DFT results

Crystal  System  Theory  Remark  Al 2p3/2 XPS peak position on a binding-energy scale zeroed at the adsorbate-free surface's vacuum level and calibrated with one measured line [eV]
bare alpha-Al₂O₃ (0001)  surface Al atom (bonded to 3 O, and to Cl of the adsorbate; 0.4 Å above the adsorbate-free surface's top heavy atom) beside reacted BCl3 (split into BCl2 (on Al and O) and Cl (on Al)), surface concentration Γ = 0.73 nm⁻²  PBEsol ΔSCF on r2SCAN+rVV10 geometries  its lab check passed, but had no case like this; its calibration, in a metal, may not carry over; other products may be lower  79.29